## amorphous 67.5SiO2-15.1B2O3-12GeO2-5.4Li2O (mol%)
r²SCAN+rVV10 results
remark: a learned potential made the glass
harmonic lattice specific heat CV at 100 K: 0.274 J/g·K
harmonic lattice specific heat CV at 150 K: 0.420 J/g·K
harmonic lattice specific heat CV at 200 K: 0.544 J/g·K
harmonic lattice specific heat CV at 250 K: 0.650 J/g·K
harmonic lattice specific heat CV at 300 K: 0.739 J/g·K
harmonic lattice specific heat CV at 400 K: 0.878 J/g·K

## a-Zr0.67Y0.26Si0.07O1.014N0.571
r²SCAN+rVV10 results
remark: a learned potential made the glass; this method failed its lab check; its conductivities tend to be low
Allen-Feldman thermal conductivity at 300 K: 0.945 W m⁻¹ K⁻¹
thermal diffusivity a (T = 300 K): 0.401 mm²/s